crystal & symmetry & case & theory & result \\
\hline
RbPS$_3$ & Immm, #71 & (110) face, film thickness 10.7 Å & PBEsol & EA 3.4 eV \\
ordered K$_{0.75}$Rb$_{1.25}$PdSSe & P1, #1 & - & r²SCAN & ρ$_{calc}$ 4.316 g/cm^3; average nearest-neighbor distance 2.791 Å; a 8.298 Å; lattice constant b 8.304 Å; unit cell dimension c 8.337 Å; mean nearest-neighbour (NN) distance of rubidium for a coordination number of 11 3.536 Å \\